First-principles data

When PuYLi2S4 (space group P2/m) is calculated with r2SCAN, the 4d orbital population per Y atom (occupied states) is 1.7, the 6d orbital population per Pu atom (occupied states) is 2.1, the 5f orbital population per Pu atom (occupied states) is 5.3, the occupied Pu 5f band centre relative to the VBM is -0.75 eV, the 3p orbital population per S atom (occupied states) is 4.8 and the occupied S 3p band centre relative to the VBM is -3.06 eV.

We ran r2SCAN+rVV10 on As8Se9 (space group R-3m) and found that its 4s orbital population per As atom (occupied states) is 1.9, its occupied As 4s band centre relative to E_F is -11.02 eV, its 4p orbital population per As atom (occupied states) is 2.8, its 4p orbital population per Se atom (occupied states) is 4.3 and its occupied Se 4p band centre relative to E_F is -3.68 eV.

When La5CoGa2 (space group Pbam) is calculated with r2SCAN, the 4s orbital population per Ga atom (occupied states) is 1.2, the occupied Ga 4s band centre relative to E_F is -5.67 eV, the 4p orbital population per Ga atom (occupied states) is 2.1 and the occupied Ga 4p band centre relative to E_F is -1.07 eV.

When In2HgTeS3 (space group P1) is calculated with r2SCAN+rVV10, the 5d orbital population per Hg atom (occupied states) is 9.9, the occupied Hg 5d band centre relative to the VBM is -6.43 eV, the 5s orbital population per In atom (occupied states) is 1.0, the occupied In 5s band centre relative to the VBM is -6.18 eV, the 5p orbital population per In atom (occupied states) is 1.6 and the 5s orbital population per Te atom (occupied states) is 1.8.

We ran r2SCAN on RuLa2Si2 (space group C2/m) and found that its 3p orbital population per Si atom (occupied states) is 2.7 and its occupied Si 3p band centre relative to E_F is -2.56 eV.

When PtRb5As2 (space group P6_3/mmc) is calculated with r2SCAN+rVV10, the 4p orbital population per As atom (occupied states) is 4.4 and the occupied As 4p band centre relative to E_F is -1.72 eV.

When HfZrAg2Ge4 (space group P4mm) is calculated with r2SCAN, the 4s orbital population per Ge atom (occupied states) is 1.4, the occupied Ge 4s band centre relative to E_F is -8.47 eV, the 4p orbital population per Ge atom (occupied states) is 2.8 and the occupied Ge 4p band centre relative to E_F is -3.00 eV.

We ran r2SCAN+U on Ca2MoO4F (space group C2/m) and found that its 4d orbital population per Mo atom (occupied states) is 3.5, its occupied Mo 4d band centre relative to the VBM is -4.06 eV, its 2p orbital population per O atom (occupied states) is 5.0, its occupied O 2p band centre relative to the VBM is -2.84 eV, its 2p orbital population per F atom (occupied states) is 5.8 and its occupied F 2p band centre relative to the VBM is -4.21 eV.

We ran r2SCAN+U on SnCo5Li4O12 (space group C2/m) and found that its 2p orbital population per O atom (occupied states) is 5.0 and its occupied O 2p band centre relative to the VBM is -2.97 eV.

When Ba6Ca6MgC13O39 (space group R3) is calculated with r2SCAN, the 5p orbital population per Ba atom (occupied states) is 6.0, the occupied Ba 5p band centre relative to the VBM is -10.59 eV, the 2p orbital population per C atom (occupied states) is 1.4, the occupied C 2p band centre relative to the VBM is -5.99 eV, the 2p orbital population per O atom (occupied states) is 4.9 and the occupied O 2p band centre relative to the VBM is -3.17 eV.

We ran r2SCAN+rVV10 on BaFrSbS4 (space group P2_1/m) and found that its 5p orbital population per Ba atom (occupied states) is 6.0, its occupied Ba 5p band centre relative to the VBM is -11.68 eV, its 5s orbital population per Sb atom (occupied states) is 1.3, its occupied Sb 5s band centre relative to the VBM is -10.42 eV, its 5p orbital population per Sb atom (occupied states) is 2.6 and its 3p orbital population per S atom (occupied states) is 4.9.

We ran r2SCAN on Pd5Pt2In2 (space group C2/m) and found that its 5p orbital population per In atom (occupied states) is 2.0 and its occupied In 5p band centre relative to E_F is -4.08 eV.

We ran r2SCAN on Ti2Bi (space group I4/mmm) and found that its 3d orbital population per Ti atom (occupied states) is 3.0, its occupied Ti 3d band centre relative to E_F is -1.47 eV, its 6s orbital population per Bi atom (occupied states) is 1.6, its occupied Bi 6s band centre relative to E_F is -11.98 eV, its 6p orbital population per Bi atom (occupied states) is 3.7 and its occupied Bi 6p band centre relative to E_F is -3.87 eV.

When NpOI (space group P4/nmm) is calculated with r2SCAN+rVV10, the 6d orbital population per Np atom (occupied states) is 1.3, the occupied Np 6d band centre relative to the VBM is -5.02 eV, the 5f orbital population per Np atom (occupied states) is 4.2, the occupied Np 5f band centre relative to the VBM is -0.41 eV, the 2p orbital population per O atom (occupied states) is 4.7 and the occupied O 2p band centre relative to the VBM is -5.22 eV.

We ran r2SCAN+rVV10 on Rb3Ac3PuS8 (space group R-3m) and found that its 4p orbital population per Rb atom (occupied states) is 6.0, its occupied Rb 4p band centre relative to the VBM is -10.11 eV, its 6d orbital population per Ac atom (occupied states) is 1.7, its 5f orbital population per Ac atom (occupied states) is 0.5, its occupied Ac 5f band centre relative to the VBM is -2.34 eV and its 6d orbital population per Pu atom (occupied states) is 2.4.

When Rb2LiMnH6 (space group P-3m1) is calculated with r2SCAN, the 4p orbital population per Rb atom (occupied states) is 6.0, the occupied Rb 4p band centre relative to the VBM is -12.11 eV, the 3d orbital population per Mn atom (occupied states) is 5.8, the occupied Mn 3d band centre relative to the VBM is -2.44 eV, the 1s orbital population per H atom (occupied states) is 1.4 and the occupied H 1s band centre relative to the VBM is -3.67 eV.